Task: estimate the ωB97M-V//r²SCAN+rVV10 result for an inhibitor layer of hexafluoroacetylacetone (enol) (bound by Hhfac + OH* → C5HO2F6* + H2O) on methylated amorphous SiO2 (a model of SiOCH), with 2.8 Si-CH3 and 1.4 OH per nm² (1.45 nm² cell) (remark: r2SCAN+rVV10 missed its lab check on layers' densities and losses; another form might fill its gaps; one patch of a glass that a learned potential made; the slab may have a lower form; this layer may not form).
Answer: number of molecules per unit area at saturation (until sites run out or further molecules gain over 0.6 eV less than the first) 0.7 molecules per nm²

Q: What does HSE06 on r²SCAN geometries give for an O atom (bonded to 3 Ga; 2.54 Å from the defect) at interstitial H (charge +1; as a hydroxyl; nearest metals Ga at 2.4 Å, Ga at 2.5 Å, Ga at 2.6 Å, Ga at 2.6 Å and Ga at 2.7 Å) in Ga2O3 in the amorphous state (remark: such values missed their lab check; a learned potential made the glass)?
A: The C_Q(¹⁷O) is 4.66 MHz.

Task: estimate the transition-state theory on PBE0-D3(BJ) result for the gas-phase reaction TiCp(OMe)3 + NH3 → TiCp(NH2)(OMe)2 + MeOH (remark: not checked against measurements; the barrier from the reactants' complex may be much higher).
Answer: lg(k′/s⁻¹) at 200 °C and 100 Pa coreactant partial pressure, pseudo-first-order -5.9, lg(k′/s⁻¹) at 300 °C and 100 Pa coreactant partial pressure, pseudo-first-order -4.5 and lg(k′/s⁻¹) at 400 °C and 100 Pa coreactant partial pressure, pseudo-first-order -3.5

Q: What does r²SCAN+rVV10 give for atomic O adsorbed on chlorinated α-Al2O3(0001), with 5.1 terminal Cl and 5.1 bridging OH per nm² (adsorbate density 0.73 nm^-2) (remark: at best metastable, as a reacted form is lower in r2SCAN+rVV10; a bond of the surface opens)?
A: The q_ads (Bader, net) is -0.95 e, the adsorption-induced change in vacuum level, ΔE_vac is -0.12 eV and the size of the Hirshfeld-partitioned spin moment on the adsorbed species is 0.00 μB.

Q: What does ωB97X-D3(BJ) give for gas-phase ligand exchange between SiHCl3 and SiH(CH3)3 to form SiH2Cl2 and SiCl(CH3)3?
A: The ΔS‡ (298 K, 1 bar, singlet path, vs. separated reactants) is -164.4 J/(mol K) and the zero-point energy correction to the activation enthalpy from separated reactants (singlet pathway) is 4.0 kJ/mol.

Task: estimate the rev-vdW-DF2 result for an ordered monolayer of the phosphonic acid C18H39O3P (R-PO(OH)2 → RPO3H* + ½ H2, R = octadecyl) on pristine Au(111) (Γ = 3.43 molecules nm⁻², 1/cell) (remark: not checked against measurements; without the herringbone reconstruction).
Answer: reaction energy per molecule relative to the uncoated surface and gas-phase molecules (negative = favorable) -1.85 eV, grafting energy per unit area from the vapour onto the ungrafted surface (negative = favourable) -6.4 eV/nm² and work function of the surface without the monolayer 5.45 eV

Q: What does rev-vdW-DF2 give for SiFCH3 surface species on a Mo3Si(110) slab with silicon termination?
A: The shortest Si_ads–Si_surf distance is 2.46 Å, the nearest-neighbour Si_ads–Mo_surf distance is 2.47 Å, the C-H bond length of the adsorbed species is 1.10 Å, the C-Si bond length of the adsorbed species is 1.88 Å and the Si-F bond length of the adsorbed species is 1.64 Å.

Q: What does ωB97M-V/SMD//B3LYP-D4 give for CH3C(O)OOH + GeHF(SiH3)2 → CH3COOH + GeF(OH)(SiH3)2 (in water) (pure water as a continuum only, non-dissociated solutes at 1 mol/L) (remark: checked against only a few measurements)?
A: The ΔG_rxn at 25 °C is -375.6 kJ/mol and the reaction electronic energy is -384.9 kJ/mol.

Q: What does RPBE//r²SCAN+rVV10 give for the removal of one surface atom as HfF4(g) on HF-treated amorphous HfO2 (bare before treatment, 5.0 HF/nm² adsorbed) (1.20 nm² supercell) (remark: not checked against measurements; a rebuilt layer, which a real surface needn't reach; an upper bound; one patch of a glass that a learned potential made)?
A: The lowest removal energy found among the sites, with any ligands supplied by the surface is 2.81 eV.

Task: estimate the r²SCAN with a full core hole result for an O atom (neighbours Ga at 1.84 Å (which has 4 O), Ga at 1.85 Å (4 O), In at 2.15 Å (6 O)) in amorphous InGaZnO4 (cooled at 3 K/ps) (defect-free, quenched sample 2, 1 eV broadening, energy scale calibrated to ZnO's measured peak) (remark: not checked against measurements; a learned potential made the glass).
Answer: oxygen K-edge photoabsorption cross section at peak 1 of 3 0.90 Mb, X-ray absorption cross-section σ at the 2nd of 3 O K-edge peaks 0.83 Mb and maximum cross-section of the 3rd of 3 peaks in the O K-edge absorption spectrum 0.99 Mb

Task: estimate the r2SCAN meta-GGA result for W in place of Ga with additional F near the interface of amorphous SiO2 atop amorphous InGaZnO4 in model 2 (4.0 Å deep in a-InGaZnO4, measured from interface 1) (remark: one site in one model; includes a wider rearrangement of the stack; an unsure charge correction; not checked against measurements).
Answer: binding energy of F relative to a free F atom (positive if bound), Fermi level at the VBM of amorphous InGaZnO4 2.95 eV, energy gain on capture of a free F atom (positive if bound), Fermi level at the centre of the a-InGaZnO4 gap 3.71 eV and fluorine binding energy (positive when bound, relative to the free atom) for EF at the bottom of the conduction band of amorphous InGaZnO4 4.46 eV

Task: estimate the rev-vdW-DF2 result for the conversion of adsorbed CCHCHO and adsorbed oxygen into adsorbed CCHCO and adsorbed OH on Co(0001) (remark: this method missed its lab check).
Answer: reaction barrier referenced to the separately adsorbed reactants 1.35 eV

Q: What does harmonic transition-state theory on r²SCAN+rVV10//rev-vdW-DF2 give for the reaction AlBrCl* → AlBr* + Cl* on Al-terminated Al3Ta(110) (remark: the same calculation in rev-vdW-DF2 missed its lab check on barriers; the surface itself rearranges)?
A: The log10 of the reverse reaction rate per site in s⁻¹ at unit coverages and 300 °C is 13.1.

Q: What does RPBE give for a pseudomorphic Ta overlayer on TiN(111) with a complete O layer occupying the next N lattice sites (remark: the same calculation in r2SCAN+rVV10 missed its lab check on wetting; an idealized termination)?
A: The formation energy per atom of monolayer 1 relative to the unstrained bulk metal (negative = wetting) is 1.43 eV, the surface energy change Δγ at 1 ML, with the film metal referenced to its bulk is 2.97 J/m2 and the binding energy per atom of the first monolayer relative to free atoms (positive = bound) is 6.04 eV.

Q: What does HSE06 hybrid DFT give for interstitial Ar in 2H-WS2 (space group P63/mmc) (remark: a lower state may be missing; this method missed its lab check)?
A: The sole stable charge state is 0.00 e.

Q: What does PBEsol on HSE06 geometries give for As incorporated on the Si sublattice in β-Si3N4 (space group No. 176) (charge -2, spin 1/2, about C1 symmetry, nucleus: Si with 4 N at 1.70 to 1.75 Å, 2.7 Å from the atom with the most spin) (remark: this charge is never the stable one; the isotropic part lacks core polarization)?
A: The isotropic HFCC of ²⁹Si is -16.2 MHz and the anisotropic ²⁹Si hyperfine constant b (A∥ = a + 2b) is -1.69 MHz.

Task: estimate the B2GP-PLYP-D3(BJ)//ωB97X-D3(BJ) result for the gas-phase DEA reaction RuHF3 + e⁻ → RuHF2⁻ + F (remark: not checked against measurements; a ground state's spin is unsure).
Answer: 0 K thermochemical limit for the reaction 1.17 eV

Task: estimate the scalar-relativistic r²SCAN result for the Xe + Cs system (two neutral atoms in free space) (different orbitals for different spins, lowest state found).
Answer: ⟨S²⟩ at 3.75 Å 0.75 and ⟨S²⟩ at 4 Å 0.75

Q: What does ωB97M-V//ωB97X-D3(BJ) give for the gas-phase dissociation SiF3(dmp)⁺ (rearranged) → SiF2(dmp) + F⁺ (dmp: 3-dimethylaminopropyl) (remark: not checked against measurements)?
A: The energy change on dissociation at 0 K is 16.43 eV.

Task: estimate the ωB97X-D3(BJ) result for gaseous SeH⁻ (singlet, anion of: selenium monohydride).
Answer: net Hirshfeld charge on the Se atom -0.94 e and net Hirshfeld charge on the H atom -0.06 e

Q: What does HSE06-D3(BJ)//r²SCAN+rVV10 give for the reaction SbH3(g) → SbH2* + H* (dissociative adsorption) at neighbouring atoms of two dimers in one row (bare Si and bare Si) on otherwise H-covered Si(001) with a (2×1) reconstruction (2.36 nm² supercell) (remark: not checked against measurements)?
A: The E(product) − E(separated reactants) is -3.04 eV.

Q: What does B2GP-PLYP-D3(BJ)//ωB97X-D3(BJ) give for the gas-phase dissociative ionization e⁻ + Ta(allyl)Cl4 → Ta(allyl)Cl3⁺ + Cl + 2 e⁻ (remark: not checked against measurements)?
A: The 0 K thermochemical limit for the reaction is 10.32 eV.

Q: What does PBE0-D3(BJ)/SMD//B3LYP-D4 give for the aqueous cleavage of the Si-Cl bond of Si(OSiH3)2(OH)-Cl (a cluster model of SiO2 with leftover Cl) by F⁻ (3 added explicit waters, c(etchant) = 1 mol/L, along the associative path) (remark: this method missed its lab check)?
A: The Gibbs free energy of the reactant complex relative to the separated reactants at 25 °C is 18.5 kJ/mol, the free energy of the Si–F bond-forming transition state TS1 relative to the isolated reactants at 25 °C is 33.8 kJ/mol, the relative Gibbs energy of the intermediate adduct (25 °C, separated reactants taken as zero) is -2.7 kJ/mol, the G(TS2) − G(separated reactants) for the Si–Cl bond-breaking step at 25 °C is 2.3 kJ/mol and the free energy of the product complex with respect to the isolated reactants at 25 °C is -48.7 kJ/mol.

Q: What does r²SCAN+rVV10 give for a lone Cu adatom on the Zr-alloyed Ru(0001) surface, with Zr in 25% of top-layer sites (remark: not checked against measurements; the added element's arrangement is assumed)?
A: The ΔE_hop, easy direction is 0.694 eV.

Task: estimate the PBE0-D3(BJ)//ωB97X-D3(BJ) result for gas-phase Ru(NH2)2⁺ production via e⁻ + Ru(NH2)3 → Ru(NH2)2⁺ + NH2 + 2e⁻ (remark: not checked against measurements).
Answer: 0 K thermochemical limit for the reaction 10.56 eV

Task: estimate the harmonic transition-state theory on rev-vdW-DF2 result for Al(CH3)2* + MoO2F2* → Al(CH3)2F* + MoO2F* on Mo(110) (remark: this method missed its lab check on barriers; only an estimate, as no saddle converged).
Answer: log10 of the forward reaction rate per site in s⁻¹ at unit coverages and 200 °C 8.7, log10 of the forward reaction rate per site in s⁻¹ at unit coverages and 300 °C 9.3 and log10 of the forward reaction rate per site in s⁻¹ at unit coverages and 400 °C 9.8

Q: What does B2GP-PLYP-D3(BJ)//ωB97X-D3(BJ) give for the reaction GaF(OH)(g) + e⁻ → Ga(OH)⁺(g) + F(g) + 2e⁻ (remark: not checked against measurements)?
A: The 0 K thermochemical limit for the reaction is 12.78 eV.

Q: What does ωB97M-V//PBE0-D3(BJ) give for the gas-phase reaction Hf(NMe2)3(dmp) → Hf(NMe2)3 + dmp (dmp: 3-dimethylaminopropyl) (remark: not checked against measurements)?
A: The bond dissociation energy at 298 K (as an enthalpy) is 372.1 kJ/mol, the ΔrG (298 K, 1 bar) is 303 kJ/mol, the ΔrG (500 K, 1 bar) is 255 kJ/mol and the ΔrG (700 K, 1 bar) is 208 kJ/mol.

Task: estimate the r2SCAN meta-GGA result for interstitial Ni in Al3Ni (space group Pnma) (remark: not checked against measurements).
Answer: migration volume along b 3.7 Å^3, ν0 (Vineyard), b-axis hop 4.2 THz and modulus of the imaginary phonon frequency at the saddle-point configuration, jump along [010] 1.9 THz

Task: estimate the HSE06 on r²SCAN+rVV10 geometries result for wurtzite-structure GaN containing 33.3 at.% magnesium and 16.7 at.% tantalum relative to total cations (zero stress, one Ga24Mg16Ta8N48 special quasirandom structure (SQS)) (remark: this method missed its lab check).
Answer: theoretical band gap (counting any defect levels) 2.66 eV

Task: estimate the ωB97M-V//ωB97X-D3(BJ) result for the gas-phase proton-transfer reaction TiI4 + CH3OH → Ti(CH3O)I3 + HI (remark: this method missed its lab check on transition metals' reaction enthalpies).
Answer: reaction enthalpy ΔHr (298 K) -38.5 kJ/mol, ΔGr at 1 bar and 100 °C -42.1 kJ/mol, ΔGr at 1 bar and 200 °C -42.9 kJ/mol, ΔGr at 1 bar and 300 °C -43.7 kJ/mol and ΔGr at 1 bar and 400 °C -44.6 kJ/mol

Task: estimate the transition-state theory on optB88-vdW//r²SCAN+rVV10 (no better than guessing on published processes) result for the initial uptake of pentakis(dimethylamido)tantalum after the inhibitor acetic acid (100 Pa; a full layer wherever it stays) on bare Ru(0001) versus amorphous SiO2 with 4.1 OH per nm² (precursor at 10 Pa) (remark: r2SCAN+rVV10 missed its lab check on sticking probabilities; first steps on ideal surfaces, not a film's selectivity; one patch of a glass that a learned potential made; the slab has a lower form; this approach missed its lab check on selectivity; uptake on Ru(0001) is rough).
Answer: log10[uptake rate on Ru(0001) / uptake rate on SiO2] at 150 °C -44.1